Relaxed structures from a DFT study of the gas-phase abstraction WOF4 + SiCl3 → WOF3 + SiCl3F

They can include metastable forms and fragments. Learned potentials proposed many of the starting structures.

The products' complex (3 Cl, 4 F, 1 O, 1 Si and 1 W atoms, doublet), relaxed in ωB97X-D3(BJ):
10
pbc="F F F"
W 0.086 -1.439 0.789
F 0.001 -3.237 1.314
F 0.627 0.715 0.222
F 1.282 -1.79 -0.63
F 0.79 -0.855 2.438
O -1.519 -1.089 0.421
Cl -1.786 2.342 0.028
Si -0.134 1.67 -0.861
Cl -0.507 0.541 -2.461
Cl 1.159 3.142 -1.259

The reactants' complex (3 Cl, 4 F, 1 O, 1 Si and 1 W atoms, doublet), relaxed in ωB97X-D3(BJ):
10
pbc="F F F"
W 0.289 -0.071 1.575
F 2.076 0.25 1.192
F -1.538 -0.057 1.257
F 0.386 -1.468 0.333
F 0.15 1.702 2.088
O 0.383 -0.874 3.031
Cl 0.109 0.522 -4.159
Si -0.069 -0.272 -2.295
Cl 0.129 1.331 -0.974
Cl -1.917 -1.063 -2.049
